crystal; space group; functional; remark; ΔH_mix relative to BaHBr₂ (Pm) and SrHBr₂ (Pm) [meV per atom]
monoclinic BaSrH₂Br₄; Pm, #6; hybrid DFT (HSE06); doubtful: it includes the strain energy of another functional's geometry; -0.728